Computed values

α-cristobalite SiO<sub>2</sub>(101) with 4.9 Q3 silanols (single Si-OH) per nm², reaction O-Mn(iPr-amd)* + H2O + H2O → O-Mn(OH)* + HiPr-amd + H2O (co-reactant's ligand exchange; following O-H* + Mn(iPr-amd)2 → O-Mn(iPr-amd)* + HiPr-amd; the grafted Mn is bonded to one O and one OH of the surface; iPr-amd = N,N'-diisopropylacetamidinato), 1.63 nm² surface cell
functional: ωB97M-V//r²SCAN+rVV10
remark: r2SCAN+rVV10 missed its lab check on barriers; a barrierless path may exist; a lower path may exist
ΔE‡ (from the adsorbed state): 0.75 eV
energy of the transition state above the separated reactants: -0.62 eV
E<sub>a</sub>,rev (from adsorbed products): 0.77 eV
ΔE‡_overall, largest rise from any state to a subsequent one, desorption step included: 2.15 eV

polar Pca2₁ phase of HfO<sub>2</sub> with 12.5 cat.% La and compensating vacancies on 3.12% of O sites, the La filling adjacent cation planes perpendicular to b in turn, homogeneous switching, Pca2_1 → Pbcm → Pca2_1 with O crossing the cation planes, stress-free Hf<sub>28</sub>La<sub>4</sub>O<sub>62</sub> cell
functional: r²SCAN+rVV10
remark: this method missed its lab check; includes an atom's hop to another site; real films switch at far lower fields
forward intrinsic coercive field (maximum-slope estimate from the switching path): 20.5 MV/cm
intrinsic switching field from the maximum slope of the energy path, backward: 15.3 MV/cm

(110) surface of silicon with every outermost atom terminated by a single hydrogen atom, etch step (*Si)(*SiH)2SiBr + HBr(g) → (*SiH)2SiBr2 + *SiH (HBr breaking the Si-Si back bond), 1.25 nm² surface cell
functional: r²SCAN+rVV10
zero-point contribution to the activation barrier measured from the adsorbed reactant: -0.05 eV
ΔE<sub>ZPE</sub> of the transition state vs. separated reactants: -0.03 eV
ZPE correction to the reactant adsorption energy: 0.03 eV
ZPE correction to ΔE<sub>rxn</sub> (product relative to separated reactants): 0.06 eV

SiH<sub>4</sub> adsorbed on the Si-terminated TaSi<sub>2</sub>(10-12) surface pre-covered by 6.5 I nm⁻², surface cell area 1.53 nm²
functional: r²SCAN+rVV10//rev-vdW-DF2
remark: the same calculation in rev-vdW-DF2 missed its lab check on clean surfaces; the surface itself rearranges; an adsorbed state may be short-lived; the search may have missed a lower arrangement of the layer; the clean surface was searched harder than the layer; it binds differently on the clean surface
weakening of adsorption relative to the clean surface (positive if weaker): 0.65 eV